Simulation summary

monoclinic (P21/c) Hf0.25Zr0.75O2 with Ge on 3.12% of the cation sites, stress-free, one quasi-random Zr24Hf7GeO64 cell by HSE06 -> εr^S (static, mean) 18.9, lowest principal static dielectric constant at constant strain 16.1, intermediate principal static dielectric constant at constant strain 19.3, highest principal static k value at fixed strain 21.2
tetragonal ZrO2 in P42/nmc with non-compensating O vacancies at 1.56% of the O sites, clamped to the polar phase's (001) plane at -2% biaxial strain, in its own lowest orientation, Zr32O63 cell by PBEsol (remark: the same calculation in r2SCAN+rVV10 missed its lab check) -> εr^S (static, mean) 42.2, static εzz at fixed strain, z along the film normal and the fourfold axis normal to z 57.4, lowest principal static dielectric constant at constant strain 19.8, intermediate principal static dielectric constant at constant strain 49.3, highest principal static k value at fixed strain 57.4
monoclinic Hf0.5Zr0.5O2, space group P21/c, with In on 12.5% and Ta on 12.5% of cation sites, stress-free, one quasi-random Hf12Zr12In4Ta4O64 cell by LDA -> εr^S (static, mean) 19.2, lowest principal static dielectric constant at constant strain 15.5, intermediate principal static dielectric constant at constant strain 20.3, highest principal static k value at fixed strain 21.7
Ge:ZrO2 in the monoclinic P21/c structure at 6.25% cation substitution, the dopants filling consecutive adjacent cation planes normal to the polar phase's c axis, stress-free, Zr30Ge2O64 cell by HSE06 -> εr^S (static, mean) 19.1, lowest principal static dielectric constant at constant strain 16.4, intermediate principal static dielectric constant at constant strain 19.4, highest principal static k value at fixed strain 21.4
tetragonal (P42/nmc) ZrO2 with Sc on 6.25% of the cation sites and Mo on 3.12% of the cation sites, stress-free, one quasi-random Zr29Sc2MoO64 cell by LDA (remark: the same calculation in r2SCAN+rVV10 missed its lab check) -> εr^S (static, mean) 37.7, lowest principal static dielectric constant at constant strain 22.5, intermediate principal static dielectric constant at constant strain 44.6, highest principal static k value at fixed strain 46.0
monoclinic (P21/c) Hf0.25Zr0.75O2 with Ce on 3.12% of the cation sites, stress-free, one quasi-random Zr24Hf7CeO64 cell by r2SCAN+rVV10 -> εr^S (static, mean) 19.7, lowest principal static dielectric constant at constant strain 16.1, intermediate principal static dielectric constant at constant strain 20.6, highest principal static k value at fixed strain 22.3
TiO2:Si (rutile, 1 Si_Ti in 8 f.u.), stress-free, space group C2/m, the ideal rutile cell's axes a ≤ b, single domain at 0 K and fixed strain by r2SCAN+rVV10 with PBEsol's Born charges and ε∞ (remark: this method missed its lab check; undoped rutile TiO2 comes out much too soft) -> mean zero-frequency dielectric permittivity ε(0) 96.2, static κ along the a axis 85.2, static εr along b 85.2, static permittivity εc 118
monoclinic (P21/c) ZrO2 with La on 12.5% of the cation sites and compensating vacancies on 3.12% of the O sites, with the dopants clustered on neighbouring sites, stress-free, Zr28La4O62 cell by LDA (remark: a more distorted form of the stress-free monoclinic phase is lower) -> εr^S (static, mean) 22.0, lowest principal static dielectric constant at constant strain 19.3, intermediate principal static dielectric constant at constant strain 22.5, highest principal static k value at fixed strain 24.3
anatase TiO2 with scandium replacing 3 of the titanium atoms and 1 scandium interstitial in every 16 formula units, lowest arrangement found, stress-free, space group P1, the ideal anatase cell's axes a ≤ b, single domain at 0 K and fixed strain by r2SCAN+rVV10 with PBEsol's Born charges and ε∞ (remark: this method missed its lab check; the cell is polar, so this may be a frozen ferroelectric's response) -> mean zero-frequency dielectric permittivity ε(0) 61.1, static κ along the a axis 85.6, static εr along b 75.1, static permittivity εc 22.6
P21/c HfO2 with N substituting on 6.25% of anion sites, charge-balanced by O vacancies at 3.12% site concentration, stress-free, Hf32O58N4 cell by HSE06 -> εr^S (static, mean) 16.9, lowest principal static dielectric constant at constant strain 15.0, intermediate principal static dielectric constant at constant strain 17.6, highest principal static k value at fixed strain 18.2
polar orthorhombic (Pca21) HfO2 with Ti on 25% of the cation sites, stress-free, one quasi-random Hf24Ti8O64 cell by LDA -> εr^S (static, mean) 28.3, low-frequency dielectric constant along [100], the long axis, at constant strain 25.7, low-frequency dielectric constant along [010], clamped cell 32.6, static relative permittivity εr along the polar c-axis at constant strain 26.7
BaZrO3 perovskite, (110) film at +2% biaxial strain, space group Ibam, pseudocubic axes a ≤ b, single domain at 0 K and fixed strain by LDA (remark: not checked against measurements) -> mean zero-frequency dielectric permittivity ε(0) 60.0, zero-frequency dielectric constant for E ⊥ film plane 46.9, static κ along the a axis 54.2, static εr along b 55.5, static permittivity εc 70.3
polar Pca2₁ phase of ZrO2 with 12.5 cat.% Y and compensating vacancies on 3.12% of O sites, stress-free, one quasi-random Zr28Y4O62 cell by HSE06 (remark: a more distorted form of the stress-free polar phase is lower) -> εr^S (static, mean) 25.0, mean optical dielectric constant 4.50, low-frequency dielectric constant along [100], the long axis, at constant strain 20.4, low-frequency dielectric constant along [010], clamped cell 25.1, static relative permittivity εr along the polar c-axis at constant strain 29.6
P42/nmc tetragonal HfO2, Ca on 6.25% of cation sites, compensating O vacancies on 3.12% of O sites, clamped to the polar phase's (001) plane at 0% biaxial strain, in its own lowest orientation, one quasi-random Hf30Ca2O62 cell by r2SCAN+rVV10 (remark: this method missed its lab check; the tetragonal cell is distorted, and is tetragonal only on average) -> εr^S (static, mean) 25.7, static εzz at fixed strain, z along the film normal and the fourfold axis normal to z 26.8, lowest principal static dielectric constant at constant strain 22.4, intermediate principal static dielectric constant at constant strain 26.3, highest principal static k value at fixed strain 28.6
perovskite SrTiO3/BaTiO3 (110) superlattice, 3 and 1 cation planes in turn, stress-free, space group Pm, pseudocubic axes a ≤ b, single domain at 0 K and fixed strain by PBEsol (remark: the same calculation in r2SCAN+rVV10 missed its lab check; functionals disagree over twofold along one direction; functionals disagree on how polar it is; the cell is polar, so this may be a frozen ferroelectric's response; its symmetry isn't settled; omits the quantum motion that keeps real SrTiO3 non-polar) -> mean zero-frequency dielectric permittivity ε(0) 192, static dielectric constant perpendicular to the layers 174, static κ along the a axis 145, static εr along b 145, static permittivity εc 286
HfO2:Si (Pca2₁, Si on 6.25% of cation sites), (111) film at -2% biaxial strain, one quasi-random Hf30Si2O64 cell by r²SCAN (remark: not checked against measurements) -> εr^S (static, mean) 23.7, static dielectric constant normal to the film at fixed strain 25.2, mean optical dielectric constant 4.62, low-frequency dielectric constant along [100], the long axis, at constant strain 18.3, low-frequency dielectric constant along [010], clamped cell 24.8, static relative permittivity εr along the polar c-axis at constant strain 28.1
polar orthorhombic (Pca21) Hf0.5Zr0.5O2 with Sr on 6.25% of the cation sites and compensating vacancies on 3.12% of the O sites, (001) film at 0% biaxial strain, one quasi-random Hf15Zr15Sr2O62 cell by PBEsol (remark: not checked against measurements) -> εr^S (static, mean) 24.5, static dielectric constant normal to the film at fixed strain 26.3, mean optical dielectric constant 5.19, low-frequency dielectric constant along [100], the long axis, at constant strain 22.0, low-frequency dielectric constant along [010], clamped cell 25.1, static relative permittivity εr along the polar c-axis at constant strain 26.3
monoclinic (P21/c) ZrO2 with Y on 6.25% of the cation sites and compensating vacancies on 1.56% of the O sites, clamped to the polar phase's (001) plane at +2% biaxial strain, in its own lowest orientation, one quasi-random Zr30Y2O63 cell by LDA (remark: not checked against measurements) -> εr^S (static, mean) 18.9, clamped static ε⊥ with the long axis and the twofold axis in-plane 21.2, mean optical dielectric constant 5.17, lowest principal static dielectric constant at constant strain 16.4, intermediate principal static dielectric constant at constant strain 19.2, highest principal static k value at fixed strain 21.2
polar Pca2₁ phase of ZrO2 with 6.25 cat.% Sc and compensating vacancies on 1.56% of O sites, (111) film at +1% biaxial strain, one quasi-random Zr30Sc2O63 cell by r2SCAN+rVV10 (remark: not checked against measurements) -> εr^S (static, mean) 26.2, static dielectric constant normal to the film at fixed strain 25.3, mean optical dielectric constant 5.00, low-frequency dielectric constant along [100], the long axis, at constant strain 21.7, low-frequency dielectric constant along [010], clamped cell 27.5, static relative permittivity εr along the polar c-axis at constant strain 29.5
polar orthorhombic (Pca21) ZrO2 with Ba on 3.12% of the cation sites and compensating vacancies on 1.56% of the O sites, (111) film at -2% biaxial strain, one quasi-random Zr31BaO63 cell by r²SCAN (remark: not checked against measurements) -> εr^S (static, mean) 25.0, static dielectric constant normal to the film at fixed strain 26.6, mean optical dielectric constant 5.02, low-frequency dielectric constant along [100], the long axis, at constant strain 21.4, low-frequency dielectric constant along [010], clamped cell 25.4, static relative permittivity εr along the polar c-axis at constant strain 28.3
P21/c Hf0.5Zr0.5O2 with 12.5% of the cations replaced by Cr, charge-balanced by O vacancies at 3.12% site concentration, stress-free, one quasi-random Hf14Zr14Cr4O62 cell by LDA -> εr^S (static, mean) 18.0, lowest principal static dielectric constant at constant strain 15.2, intermediate principal static dielectric constant at constant strain 18.5, highest principal static k value at fixed strain 20.5
TiO2:B (rutile, 2 B_Ti + 1 V_O in 16 f.u.), lowest arrangement found, stress-free, space group P1, the ideal rutile cell's axes a ≤ b, single domain at 0 K and fixed strain by PBEsol (remark: the same calculation in r2SCAN+rVV10 missed its lab check; the cell is polar, so this may be a frozen ferroelectric's response; undoped rutile TiO2 comes out much too soft) -> mean zero-frequency dielectric permittivity ε(0) 92.0, static κ along the a axis 82.1, static εr along b 93.6, static permittivity εc 100
t-phase ZrO2 (space group P42/nmc) with 6.25 cation% Y and 6.25 cation% Nb, clamped to the polar phase's (001) plane at 0% biaxial strain, in its own lowest orientation, one quasi-random Zr28Y2Nb2O64 cell by r2SCAN+rVV10 (remark: this method missed its lab check) -> εr^S (static, mean) 48.6, static εzz at fixed strain, z along the film normal and the fourfold axis normal to z 67.4, lowest principal static dielectric constant at constant strain 19.1, intermediate principal static dielectric constant at constant strain 58.7, highest principal static k value at fixed strain 68.0
P42/nmc ZrO2 containing 6.25 cation% La, 6.25 cation% Ga and compensating vacancies on 3.12% of O sites, stress-free, one quasi-random Zr28La2Ga2O62 cell by HSE06 (remark: the same calculation in r2SCAN+rVV10 missed its lab check; the tetragonal cell is distorted, and is tetragonal only on average) -> εr^S (static, mean) 29.9, lowest principal static dielectric constant at constant strain 26.0, intermediate principal static dielectric constant at constant strain 29.0, highest principal static k value at fixed strain 34.7
polar orthorhombic (Pca21) Hf0.5Zr0.5O2, (111) film at 0% biaxial strain, one quasi-random Hf16Zr16O64 cell by LDA (remark: not checked against measurements) -> εr^S (static, mean) 22.7, static dielectric constant normal to the film at fixed strain 22.8, mean optical dielectric constant 5.33, low-frequency dielectric constant along [100], the long axis, at constant strain 20.1, low-frequency dielectric constant along [010], clamped cell 25.1, static relative permittivity εr along the polar c-axis at constant strain 23.0
ZrO2:C (Pca2₁, C on 6.25% of cation sites), stress-free, one quasi-random Zr30C2O64 cell by r2SCAN+rVV10 -> εr^S (static, mean) 23.6, low-frequency dielectric constant along [100], the long axis, at constant strain 20.5, low-frequency dielectric constant along [010], clamped cell 23.9, static relative permittivity εr along the polar c-axis at constant strain 26.5
P42/nmc tetragonal HfO2, Gd on 6.25% of cation sites, compensating O vacancies on 1.56% of O sites, clamped to the polar phase's (001) plane at +1% biaxial strain, in its own lowest orientation, one quasi-random Hf30Gd2O63 cell by r2SCAN+rVV10 (remark: this method missed its lab check; the tetragonal cell is distorted, and is tetragonal only on average) -> εr^S (static, mean) 17.4, static εzz at fixed strain, z along the film normal and the fourfold axis normal to z 20.0, lowest principal static dielectric constant at constant strain 13.8, intermediate principal static dielectric constant at constant strain 18.2, highest principal static k value at fixed strain 20.3
P42/nmc tetragonal HfO2, Gd on 12.5% of cation sites, compensating O vacancies on 3.12% of O sites, clamped to the polar phase's (111) plane at +2% biaxial strain, in its own lowest orientation, one quasi-random Hf28Gd4O62 cell by LDA (remark: the same calculation in r2SCAN+rVV10 missed its lab check; the tetragonal cell is distorted, and is tetragonal only on average) -> εr^S (static, mean) 32.5, static permittivity normal to the film at fixed strain, with its fourfold axis at about 55° to the film's normal 25.6, lowest principal static dielectric constant at constant strain 24.4, intermediate principal static dielectric constant at constant strain 31.2, highest principal static k value at fixed strain 41.9
polar orthorhombic (Pca21) HfO2 with N on 3.12% of the anion sites and compensating vacancies on 1.56% of the O sites, (001) film at +2% biaxial strain, Hf32O61N2 cell by r2SCAN+rVV10 (remark: not checked against measurements) -> εr^S (static, mean) 22.9, static dielectric constant normal to the film at fixed strain 23.3, mean optical dielectric constant 4.79, low-frequency dielectric constant along [100], the long axis, at constant strain 20.3, low-frequency dielectric constant along [010], clamped cell 25.2, static relative permittivity εr along the polar c-axis at constant strain 23.3
polar Pca2₁ phase of HfO2 with 12.5 cat.% Lu and compensating vacancies on 3.12% of O sites, stress-free, one quasi-random Hf28Lu4O62 cell by r2SCAN+rVV10 -> εr^S (static, mean) 21.9, low-frequency dielectric constant along [100], the long axis, at constant strain 18.9, low-frequency dielectric constant along [010], clamped cell 21.9, static relative permittivity εr along the polar c-axis at constant strain 25.1
tetragonal (P42/nmc) Hf0.5Zr0.5O2 with Mg on 6.25% of the cation sites and compensating vacancies on 3.12% of the O sites, clamped to the polar phase's (111) plane at +2% biaxial strain, in its own lowest orientation, one quasi-random Hf15Zr15Mg2O62 cell by LDA (remark: the same calculation in r2SCAN+rVV10 missed its lab check; the tetragonal cell is distorted, and is tetragonal only on average) -> εr^S (static, mean) 27.3, static permittivity normal to the film at fixed strain, with its fourfold axis at about 55° to the film's normal 23.1, lowest principal static dielectric constant at constant strain 20.8, intermediate principal static dielectric constant at constant strain 29.0, highest principal static k value at fixed strain 32.3
Gd–Ga co-doped polar o-phase ZrO2 (Pca2_1) with Gd on 6.25% and Ga on 6.25% of cation sites, compensated by vacancies on 3.12% of O sites, stress-free, one quasi-random Zr28Gd2Ga2O62 cell by r2SCAN+rVV10 -> εr^S (static, mean) 32.8, low-frequency dielectric constant along [100], the long axis, at constant strain 21.9, low-frequency dielectric constant along [010], clamped cell 25.9, static relative permittivity εr along the polar c-axis at constant strain 50.6